Computed values

We ran r²SCAN+rVV10 on CuMg$_{2}$AlTe$_{4}$ (I-42m, no. 121) and found that its bulk elastic modulus is 47 GPa.
When RbBr$_{3}$ (Pnma, no. 62) is calculated with r²SCAN+rVV10, the bulk elastic modulus is 14 GPa.
When CaLaCu$_{3}$Si (Cmmm, no. 65) is calculated with r2SCAN, the bulk elastic modulus is 70 GPa.
We ran r2SCAN on NaWN2 (P63/mmc) and found that its bulk elastic modulus is 177 GPa.
When SrTiN$_{2}$ (P4/nmm, no. 129) is calculated with r2SCAN, the bulk elastic modulus is 131 GPa.
When BeGeAs2 (Pna21) is calculated with r2SCAN, the bulk elastic modulus is 76 GPa.
We ran PBEsol on Ba$_{5}$Zr$_{4}$O$_{12}$ (I4/mmm, no. 139) and found that its bulk elastic modulus is 122 GPa.
We ran r2SCAN on LiMg$_{2}$Pd$_{2}$ (I4/mmm, no. 139) and found that its bulk elastic modulus is 67 GPa.
We ran r²SCAN+rVV10 on Ca$_{3}$Mg$_{5}$F$_{16}$ (P2/c, no. 13) and found that its bulk elastic modulus is 85 GPa.
We ran r²SCAN+U on BaSr$_{2}$Fe$_{2}$O$_{6}$ (I4/mmm, no. 139) and found that its bulk elastic modulus is 116 GPa.
We ran r2SCAN on Hf$_{3}$C$_{2}$As$_{2}$ (P-3m1, no. 164) and found that its bulk elastic modulus is 168 GPa.
When La$_{5}$Ga$_{2}$Si$_{2}$O$_{4}$Cl$_{2}$ (P-4m2, no. 115) is calculated with r²SCAN+rVV10, the bulk elastic modulus is 77 GPa.
We ran r2SCAN on Mg$_{2}$NiPt (Fm-3m, no. 225) and found that its bulk elastic modulus is 112 GPa.
As measured, CoAs3 (Im-3) has a bulk modulus of 101 GPa (skutterudite). We ran r²SCAN+rVV10 on skutterudite CoAs$_{3}$ (Im-3, no. 204) and found that its bulk elastic modulus is 128 GPa.
We ran r²SCAN+U+rVV10 on CuS$_{4}$O$_{13}$ (P-1, no. 2) and found that its bulk elastic modulus is 18 GPa.
We ran r2SCAN on Ho$_{5}$Tm$_{3}$Os$_{2}$Al$_{2}$ (F-43m, no. 216) and found that its bulk elastic modulus is 71 GPa.